Compound, Space group, System, Theory, Lattice constant a [Å], Lattice constant c [Å], Mean distance from the doped site to its nearest neighbour [Å], Change in volume per atom [%]
Sr3MnN3, P63/m, "B substituting for N, 1 in 12", DFT-r2SCAN, 7.688, 5.284, 1.796, 2.362